Simulation summary

## ordered Cd$_{0.25}$Hg$_{0.25}$Zn$_{0.5}$Se$_{0.5}$Te$_{0.5}$ (Pm, monoclinic), $\mathrm{Sb_{Zn}}$ (site 1 of 2), doped with 12.5% antimony
DFT (PBEsol) results
calculated gap between the highest occupied and lowest unoccupied levels: 0.000 eV

## In2AsSb (P3m1), Zn substituting for In (next to 3 As and 1 Sb), 12.5% Zn
PBE+D3 results
calculated gap between the highest occupied and lowest unoccupied levels: 0.000 eV

## ordered Mg$_{0.5}$Hg$_{0.5}$Se (P3m1, trigonal), $\mathrm{Sb_{Se}}$ (next to 1 Hg and 3 Mg), doped with 25% antimony
DFT (PBEsol) results
calculated gap between the highest occupied and lowest unoccupied levels: 0.000 eV

## SiC (Cmc2$_1$, orthorhombic), $\mathrm{In_{Si}}$ (site 2 of 2), 25% In-doped, under +2% (11$\bar{2}$0) epitaxial strain
HSE06 hybrid DFT results
calculated gap between the highest occupied and lowest unoccupied levels: 0.000 eV

## ordered WS$_{1.5}$Se$_{0.5}$ (Pmn2$_1$, orthorhombic), neutral $\mathrm{V_{W}}$ (next to 3 S and 3 Se), 24 atoms per supercell
vdW-DF results
calculated gap between the highest occupied and lowest unoccupied levels: 0.073 eV

## In4Sb3As (P-43m), neutral Cu interstitial, 32-atom cell
DFT (PBEsol) results
calculated gap between the highest occupied and lowest unoccupied levels: 0.000 eV

## ordered Mo$_{0.5}$W$_{0.5}$S$_{1.5}$Se$_{0.5}$ (P3m1, trigonal), $\mathrm{P_{S}}$ (site 3 of 6), doped with 4.17% phosphorus
PBE+D3(BJ) results
calculated gap between the highest occupied and lowest unoccupied levels: 0.000 eV

## SnGeO4 (Cmmm), V substituting for Sn, 1 in 4
HSE06 hybrid DFT results
calculated gap between the highest occupied and lowest unoccupied levels: 3.087 eV
total magnetization of the cell: 1 μ_B
highest spin moment of any atom: 0.993 μ_B

## ordered In$_{0.5}$Ga$_{0.25}$Al$_{0.25}$As (R3m, rhombohedral), neutral $\mathrm{Ga_{As}}$ (next to 1 Al and 3 In), 32 atoms per supercell
HSE06 hybrid DFT results
calculated gap between the highest occupied and lowest unoccupied levels: 0.000 eV

## hexagonal-diamond Ge (P63/mmc), N substituting for Ge, under -2% of biaxial strain in the (0001) plane, 2.78% N
r2SCAN meta-GGA results
calculated gap between the highest occupied and lowest unoccupied levels: 0.000 eV

## Al$_2$Ga$_4$As$_5$N (Pm, monoclinic), neutral $\mathrm{V_{Al}}$ (next to 1 N), 24 atoms per supercell
DFT (PBEsol) results
calculated gap between the highest occupied and lowest unoccupied levels: 0.000 eV

## ordered In$_{0.4}$Ga$_{0.6}$Sb (C2, monoclinic), $\mathrm{Zn_{Ga}}$ (site 2 of 2), substitution level 1/9
DFT (PBE) results
calculated gap between the highest occupied and lowest unoccupied levels: 0.000 eV

## SnPbSe$_2$ (R$\bar{3}$m, rhombohedral)
PBE0 results
remark: doubtful: the step to a band edge, which was taken from another method's bands, may not hold here
calculated gap between the highest occupied and lowest unoccupied levels: 0.114 eV

## SiGe7 (Pmm2), neutral Ge interstitial, 32-atom cell
DFT (PBE) results
calculated gap between the highest occupied and lowest unoccupied levels: 0.000 eV

## ordered AlP$_{0.75}$As$_{0.25}$ (Amm2, orthorhombic), $\mathrm{Sn_{P}}$ (site 2 of 2), substitution level 1/18
HSE06 hybrid DFT results
calculated gap between the highest occupied and lowest unoccupied levels: 0.689 eV
total magnetization of the cell: 1 μ_B
highest spin moment of any atom: 0.316 μ_B

## Ga4AlSb5 (Cm), Se substituting for Sb (site 3 of 5), 1 in 15
DFT (PBE) results
calculated gap between the highest occupied and lowest unoccupied levels: 0.000 eV